First-principles data

Cs2Cd2S3 (space group C2/m) was studied in r²SCAN+rVV10, where its ρ_calc equals 4.51 g/cc, its decomposition energy ΔE_d (compound minus competing phases) equals 29 meV/atom and its cohesive energy (E_coh) equals 3.01 eV/atom.

Within r2SCAN, CoAl3O6 (space group R3) is found to have a ρ_calc of 4.60 g/cc, a decomposition energy ΔE_d (compound minus competing phases) of 24 meV/atom and a cohesive energy (E_coh) of 6.04 eV/atom.

Cd4BeTe5 (space group Imm2) was studied in r²SCAN+rVV10, where its ρ_calc equals 5.72 g/cc, its decomposition energy ΔE_d (compound minus competing phases) equals 25 meV/atom and its cohesive energy (E_coh) equals 2.65 eV/atom.

Within r2SCAN, tetragonal In₄ZrMg₂ (space group I4/mmm) is found to have a ρ_calc of 6.21 g/cc, a decomposition energy ΔE_d (compound minus competing phases) of 89 meV/atom, a cohesive energy (E_coh) of 2.85 eV/atom and a Fermi-level density of states of 0.52 per eV per atom.